## zinc-blende GaP in F-43m, Pt on Ga's site, charge +1, spin 1, about Cs symmetry, nucleus: Pt with 4 P at 2.31 to 2.34 Å, part of the defect and with the most spin
HSE06 results
remark: transition-metal guests' couplings missed their lab check; the ground state is unsure; much of the isotropic part may be the PAW potential's error; the orbital term is left out, and may be large
isotropic ¹⁹⁵Pt hyperfine coupling a: -535 MHz